Computed values

ordered AlSnSe1.5S0.5 (space group No. 42) (uniaxial strain ∥ [010]: -4.5%, transverse dimensions constant) was studied in DFT (r2SCAN), where its ⟨dNN⟩ equals 2.470 Å, its shortest center-to-vertex distance in the Se coordination polyhedron equals 2.396 Å and its longest Se bond length in the first coordination shell equals 2.420 Å. CGa2Ru2Y (space group No. 123) (lattice parameters set to YFe2Ga2C values) was studied in DFT (r2SCAN), where its ⟨dNN⟩ equals 2.195 Å and its mean distance d_avg of the 2 nearest atoms from the Ru site equals 1.914 Å. N4Ta3Ti3 (space group No. 99) (lattice parameters set to Ta3W3N4 values) was studied in DFT (r2SCAN), where its ⟨dNN⟩ equals 2.103 Å and its mean first-shell distance at the Ti site equals 2.139 Å. cubic boron monoarsenide (uniaxial strain ∥ [110]: +1.6%, transverse dimensions constant) was studied in DFT (r2SCAN), where its ⟨dNN⟩ equals 2.076 Å, its shortest center-to-vertex distance in the As coordination polyhedron equals 2.076 Å and its longest As bond length in the first coordination shell equals 2.091 Å. Within DFT (r2SCAN), Mg4PbSe5 (space group No. 44) (lattice parameters set to PbCd4Se5 values) is found to have a ⟨dNN⟩ of 2.667 Å and a mean distance d_avg of the 4 nearest atoms from the Mg site of 2.651 Å. ordered CdSiP1.5Sb0.5 (space group No. 5) (lattice parameters set to Cd2Si2P3As values) was studied in DFT (r2SCAN), where its ⟨dNN⟩ equals 2.329 Å and its mean distance d_avg of the 4 nearest atoms from the Sb site equals 2.606 Å. ordered CdS0.5Te0.5 (space group No. 115) (uniaxial strain ∥ [100]: +3.6%, transverse dimensions constant) was studied in DFT (r2SCAN), where its ⟨dNN⟩ equals 2.674 Å, its shortest center-to-vertex distance in the Te coordination polyhedron equals 2.827 Å and its longest Te bond length in the first coordination shell equals 2.839 Å. Pb2S5Te2Zn5 (space group No. 160) (lattice parameters set to Cd2Zn5S5Te2 values) was studied in DFT (r2SCAN), where its ⟨dNN⟩ equals 2.405 Å and its mean distance d_avg of the 4 nearest atoms from the Pb site equals 2.732 Å. C2MoTa (space group No. 194) (lattice parameters set to MoVC2 values) was studied in DFT (r2SCAN), where its ⟨dNN⟩ equals 2.139 Å and its mean distance d_avg of the 6 nearest atoms from the Ta site equals 2.180 Å. Cd2H8PdPt (space group No. 12) (lattice parameters set to Ca2PdPtH8 values) was studied in DFT (r2SCAN), where its ⟨dNN⟩ equals 1.702 Å and its mean distance d_avg of the 12 nearest atoms from the Cd site equals 2.610 Å. Within DFT (r2SCAN), ordered Hf0.75Zr0.25N (space group No. 25) (lattice parameters set to Hf3TiN4 values) is found to have a ⟨dNN⟩ of 2.226 Å and a mean distance d_avg of the 6 nearest atoms from the Zr site of 2.249 Å. Pd2PtTa (space group No. 123) (lattice parameters set to VPd2Pt values) was studied in DFT (r2SCAN), where its ⟨dNN⟩ equals 2.729 Å and its mean distance d_avg of the 12 nearest atoms from the Ta site equals 2.745 Å. Within hybrid DFT (HSE06), ordered Mg0.5Hg0.5O (space group No. 166) (uniaxial strain ∥ [1-100]: +2%, transverse dimensions constant) is found to have a ⟨dNN⟩ of 2.021 Å, a shortest center-to-vertex distance in the Mg coordination polyhedron of 2.130 Å and a longest Mg bond length in the first coordination shell of 2.156 Å. ordered LiBa0.5Ca0.5As (space group No. 164) (lattice parameters set to Li2BaCaP2 values) was studied in hybrid DFT (HSE06), where its ⟨dNN⟩ equals 2.754 Å and its mean distance d_avg of the 3 nearest atoms from the As site equals 2.561 Å. Within DFT (r2SCAN), AsGeRb (space group No. 156) (lattice parameters set to KGeAs values) is found to have a ⟨dNN⟩ of 2.805 Å and a mean distance d_avg of the 6 nearest atoms from the Rb site of 3.385 Å. Within DFT (r2SCAN), LuZrGe (space group P4/nmm) (on the lattice of ScZrGe) is found to have a ⟨dNN⟩ of 2.863 Å and a mean distance d_avg of the 5 nearest atoms from the Lu site of 2.920 Å. As2BaHgSr (space group No. 36) (lattice parameters set to BaSrHgP2 values) was studied in DFT (r2SCAN), where its ⟨dNN⟩ equals 2.876 Å and its mean first-shell distance at the As site equals 3.022 Å. Within DFT (r2SCAN), GeIrMo (space group No. 216) (lattice parameters set to TiIrGe values) is found to have a ⟨dNN⟩ of 2.564 Å and a mean distance d_avg of the 4 nearest atoms from the Mo site of 2.564 Å. Within DFT (r2SCAN), OTa6 (space group No. 12) ((001) in-plane biaxial strain of +2.4%, no out-of-plane cell relaxation) is found to have a ⟨dNN⟩ of 2.204 Å, a shortest center-to-vertex distance in the Ta coordination polyhedron of 2.077 Å and a longest Ta bond length in the first coordination shell of 2.299 Å. ordered MgSe0.5Te0.5 (space group No. 156) ([0001], [1-100] shear strain component = +6.75%) was studied in DFT (r2SCAN), where its ⟨dNN⟩ equals 2.627 Å, its shortest center-to-vertex distance in the Mg coordination polyhedron equals 2.573 Å and its longest Mg bond length in the first coordination shell equals 2.806 Å. GaClBr2 (space group P1) (on the lattice of InClBr2) was studied in r²SCAN+D3(BJ), where its ⟨dNN⟩ equals 2.496 Å and its mean distance d_avg of the 6 nearest atoms from the Ga site equals 2.529 Å. Within DFT (r2SCAN), BaSi2 (space group P6/mmm) (+1% uniaxial strain along [11-20], other dimensions held) is found to have a ⟨dNN⟩ of 2.756 Å, a shortest center-to-vertex distance in the Si coordination polyhedron of 2.389 Å and a longest Si bond length in the first coordination shell of 2.390 Å. Within DFT (r2SCAN), MgNb2O5 (space group No. 63) (lattice parameters set to MgTi2O5 values) is found to have a ⟨dNN⟩ of 1.871 Å and a mean first-shell distance at the Nb site of 1.751 Å. L10 FePt (space group P4/mmm) (+3% uniaxial strain along [100], other dimensions held) was studied in DFT (r2SCAN), where its ⟨dNN⟩ equals 2.707 Å, its shortest center-to-vertex distance in the Fe coordination polyhedron equals 2.707 Å and its longest Fe bond length in the first coordination shell equals 2.812 Å. Within DFT (r2SCAN), L12 FePd3 ((110) in-plane biaxial strain of +4.5%, no out-of-plane cell relaxation) is found to have a ⟨dNN⟩ of 2.730 Å, a shortest center-to-vertex distance in the Pd coordination polyhedron of 2.730 Å and a longest Pd bond length in the first coordination shell of 2.852 Å. AgGaO8Se2 (space group No. 12) (lattice parameters set to AgInSe2O8 values) was studied in DFT (r2SCAN), where its ⟨dNN⟩ equals 1.737 Å and its mean distance d_avg of the 6 nearest atoms from the Ga site equals 2.006 Å. CuSn2 (space group C2/m) (on the lattice of AgSn2) was studied in DFT (PBEsol), where its ⟨dNN⟩ equals 2.912 Å and its mean distance d_avg of the 10 nearest atoms from the Cu site equals 2.935 Å. 1T-platinum ditelluride ([1-100], [11-20] shear strain component = +1.5%) was studied in DFT (r2SCAN), where its ⟨dNN⟩ equals 2.700 Å, its shortest center-to-vertex distance in the Pt coordination polyhedron equals 2.700 Å and its longest Pt bond length in the first coordination shell equals 2.713 Å. Within DFT (r2SCAN), AgBS2 (space group No. 122) ((001) in-plane biaxial strain of -3%, no out-of-plane cell relaxation) is found to have a ⟨dNN⟩ of 2.056 Å, a shortest center-to-vertex distance in the B coordination polyhedron of 1.916 Å and a longest B bond length in the first coordination shell of 1.916 Å. Within hybrid DFT (HSE06), LiLaS2 (space group P-3m1) (on the lattice of LiYS2) is found to have a ⟨dNN⟩ of 2.705 Å and a mean distance d_avg of the 6 nearest atoms from the La site of 2.821 Å. Within DFT (r2SCAN), BrClHNa (space group No. 8) ((100) in-plane biaxial strain of +1.5%, no out-of-plane cell relaxation) is found to have a ⟨dNN⟩ of 1.909 Å. Within DFT (r2SCAN), CdCu (space group No. 187) (remark: doubtful) is found to have a ⟨dNN⟩ of 2.763 Å and a mean distance d_avg of the 12 nearest atoms from the Cd site of 2.840 Å.